crystal; symmetry; theory; result
Cs1 Gd1 Po2; No. 166; r²SCAN+rVV10; "per-atom electron population of the occupied Cs(5p) states 6.0; centre of gravity of the occupied Cs 5p states with respect to the top of the valence band -9.00 eV; per-atom electron population of the occupied Gd(5d) states 1.8; centre of gravity of the occupied Gd 5d states with respect to the top of the valence band -2.07 eV; per-atom electron population of the occupied Gd(4f) states 7.1; centre of gravity of the occupied Gd 4f states with respect to the top of the valence band -5.41 eV"
As4 Ni4 Zr3; No. 121; r2SCAN; "per-atom electron population of the occupied As(4p) states 3.9; centre of gravity of the occupied As 4p states with respect to the top of the valence band -3.48 eV"